DFT results

PBEsol on HSE06 geometries gives the Li-Ba pair (Li_i–Ba_Hf) in m-HfO2 (charge 0, spin 1/2, about C1 symmetry, nucleus: Hf with 7 O at 1.96 to 2.30 Å, 2.3 Å from the atom with the most spin) (remark: this charge is never the stable one) a Voronoi spin population of the atom of -0.009 electrons.
HSE06 predicts that the H-S pair (H_i–S_O) in monoclinic Ga2O3 (O site in a shell of 3 Ga, mean radius 1.91 Å, charge states +2 and +1 with net moments of 1 μB and 0 μB respectively) (remark: one charge is never the lowest (negative U); the pair isn't bound at some charges; such values missed their lab check) has a PL FWHM (0 K, electron capture, initial charge +2) of 0.57 eV.
RPBE ΔSCF on r²SCAN+rVV10 geometries predicts that a C atom (bonded to H and 2 C, and to W of the surface; one of 3 alike) of intact adsorbed aniline on bare (110)-oriented tungsten surface (surface coverage 0.88 nm⁻²) (remark: not checked against measurements) has a core-level C 1s binding-energy shift (relative to C bonded to H and 2 C in gaseous aniline, a mean over 3 such atoms, after adding the adsorbate-free surface's work function) of -0.82 eV.
r²SCAN+rVV10 gives Ba,W-codoped polar orthorhombic ZrO2 (Pca2₁) with 3.12% Ba and 3.12% W on the cation sites (zero stress, single Zr30BaWO64 SQS, homogeneous polarization switching via Pbcm, O ions crossing the cation planes) (remark: this method missed its lab check; real films switch at far lower fields) an intrinsic coercive field for forward switching, from the steepest slope of the energy path of 13.4 MV/cm and an intrinsic coercive field from the maximum slope of the switching path, backward of 15.1 MV/cm.